Simulation summary

Al5Rh4Ti (space group P4/mmm), neutral V_Al (site 3 of 3), 40 atoms per supercell, pure elements as reference / r2SCAN+SOC (remark: doubtful: it includes the strain energy of another functional's geometry) / E_form: 2.86 eV
Ba3Sr5Ti8O24 (space group P4/mmm), neutral Sr vacancy (site 4 of 4), 40-atom cell, from the pure elements / rSCAN (remark: doubtful: it includes the strain energy of another functional's geometry) / E_form: 9.75 eV
Zr7C3N4 (space group C2/m), neutral V_Zr (site 1 of 4), 42 atoms per supercell, pure elements as reference / LDA (remark: doubtful: it includes the strain energy of another functional's geometry) / E_form: 6.89 eV
TiNb2Sn (space group P42/mmc), neutral Sn-on-Nb antisite, 32-atom cell, from the pure elements / HSE06 (remark: doubtful: it includes the strain energy of another functional's geometry) / E_form: 0.09 eV
B6PAs3Sb2 (space group P3m1), neutral O_i, 48 atoms per supercell, pure elements as reference / r²SCAN / E_form: -1.95 eV
Y2O2BrI (space group P4mm), neutral V_Br, 48 atoms per supercell, pure elements as reference / rVV10 / E_form: 4.37 eV
Pd4CaSr2Sb3 (space group P-4m2), neutral V_Sb (5-fold site), 30 atoms per supercell, pure elements as reference / r²SCAN / E_form: 2.62 eV
Al2RuTi (space group F-43m), neutral Ru_Al (next to 4 Al and 4 Ru), 32 atoms per supercell, pure elements as reference / PBEsol (remark: doubtful) / E_form: 2.39 eV
K2AcBiSe4 (space group P2/m), neutral Bi vacancy, 32-atom cell, from the pure elements / PET-OMat-S (machine-learned potential) / E_form: 4.54 eV
Sn2Pb3MgSe6 (space group P3m1), neutral V_Se (site 5 of 6), 36 atoms per supercell, pure elements as reference / LDA (remark: doubtful: it includes the strain energy of another functional's geometry) / E_form: 2.37 eV
GaZnIr (space group P-62m), neutral V_Ga, 27 atoms per supercell, pure elements as reference / HSE06 (remark: doubtful: it includes the strain energy of another functional's geometry) / E_form: 2.16 eV
Al2CuNiPt2 (space group R3m), neutral V_Cu, 24 atoms per supercell, pure elements as reference / r2SCAN+SOC (remark: doubtful: it includes the strain energy of another functional's geometry) / E_form: 0.94 eV
Hg2Cd3SeTe4 (space group R3m), neutral V_Cd (next to 4 Te), 40 atoms per supercell, pure elements as reference / PBEsol / E_form: 2.10 eV
Hg2AsCl2 (space group C2/m), neutral Hg_Cl (site 2 of 3), 40 atoms per supercell, pure elements as reference / r²SCAN / E_form: 2.11 eV
Ta13Nb3 (space group Amm2), neutral Nb vacancy (next to 2 Nb and 6 Ta), 32-atom cell, Ta-rich / MS0 (remark: doubtful: it includes the strain energy of another functional's geometry) / E_form: 3.23 eV
SiAs, neutral V_Si (site 3 of 3) in a sheet, 36-atom host supercell, As-rich regime / PET-OMAD-S (machine-learned potential) / E_form: 1.77 eV
AlInMg (space group I4mm), neutral In_Mg, 27 atoms per supercell, pure elements as reference / HSE06 (remark: doubtful: it includes the strain energy of another functional's geometry) / E_form: 0.29 eV
TaTi3C (space group C2/m), neutral V_Ta, 30 atoms per supercell, pure elements as reference / PBEsol / E_form: 2.38 eV
Cd6SSe2Te3 (space group Pmm2), neutral S_i, 24 atoms per supercell, pure elements as reference / LDA (remark: doubtful: it includes the strain energy of another functional's geometry) / E_form: 0.24 eV
Al5GaN4P2 (space group P3m1), neutral Ga_i, 36 atoms per supercell, pure elements as reference / r²SCAN / E_form: 4.27 eV
Co5Fe2Ti (space group I4/mmm), neutral Co_Fe, 32 atoms per supercell, pure elements as reference / MACE-MPA-0 (machine-learned potential) (remark: doubtful) / E_form: 0.36 eV
WSTe, neutral S_W (6-fold site) in a sheet, 36 atoms per supercell, pure elements as reference / r²SCAN / E_form: 4.66 eV
Al2Au8Mg (space group P-1), neutral V_Au (13-fold site), 33 atoms per supercell, pure elements as reference / PBEsol / E_form: 0.71 eV
Ag5Pd2 (space group C2/m), neutral V_Ag (site 3 of 3), 28-atom host supercell, Ag-rich regime / MS1 (remark: doubtful: it includes the strain energy of another functional's geometry) / E_form: 1.20 eV
RuTa3Se8 (space group Cm), neutral Ru_Se (site 1 of 4), 24 atoms per supercell, pure elements as reference / r2SCAN+rVV10 / E_form: 4.18 eV
AlNiRuTi (space group F-43m), neutral Al_Ru, 32 atoms per supercell, pure elements as reference / PBEsol / E_form: 1.33 eV
ordered Ga0.4Al0.6Sb (space group I-4m2), neutral V_Ga, 30 atoms per supercell, pure elements as reference / r²SCAN / E_form: 2.91 eV
V2WNbS8 (space group P3m1), neutral v_S (site 6 of 8), 36 atoms per supercell, pure elements as reference / r2SCAN+D3(BJ) / E_form: 1.61 eV
ordered W1.5Mo0.5C (space group P2/m), neutral V_W (site 1 of 3), 36 atoms per supercell, pure elements as reference / MACE-MPA-0 (machine-learned potential) / E_form: 2.52 eV
Cu3AgPt (space group I4mm), neutral V_Cu (next to 9 Cu and 4 Pt), 45 atoms per supercell, pure elements as reference / PET-OMAD-S (machine-learned potential) / E_form: 1.21 eV
Ga3AlN3P (space group P3m1), neutral Al-on-Ga antisite (site 2 of 6), 48-atom cell, from the pure elements / PBEsol / E_form: -0.76 eV
In7Rh5 (space group I4mm), neutral V_Rh (10-fold site), 36-atom host supercell, Rh-rich regime / r²SCAN / E_form: 1.03 eV